Calculated properties

According to r²SCAN+rVV10, zinc-blende BeS (space group F-43m) has an electron effective mass of 0.37 electron masses.

According to HSE06 with spin-orbit coupling where it matters, over all directions, pyrochlore Dy2Sn2O7 (remark: without spin-orbit coupling) has an electron effective mass of 0.35 electron masses.